Calculated properties

With CCSD(T)//PBE0-D3(BJ), we obtain for the gas-phase reaction Al(CH3CH(CH2)CH3)2Cp → AlCp + CH3CH(CH3)CH2CH2CH(CH3)CH3 (remark: not checked against measurements) a ΔH_298K of reaction of 25.4 kJ/mol.
Calculations on the gas-phase reaction Y(NMe2)3 → YH(NMe2)2 + MeN=CH2 with CCSD(T)//PBE0-D3(BJ) (remark: not checked against measurements) yield a ΔH_298K for the reaction of 187.4 kJ/mol.